First-principles data

Calculations on reacted CoCp(CO)2 (turned into C7H7CoNO2 (with NH2 from the slab, on Hf)) on aminated monoclinic HfO2(001), with 3.8 bridging NH2 and 3.8 bridging OH per nm² (coverage 0.95 per nm²) with r2SCAN on r2SCAN+rVV10 geometries (remark: the surface is metastable, as it has a lower form; other products may be lower) yield a vacuum level with the adsorbate relative to that of the adsorbate-free surface of -0.01 eV.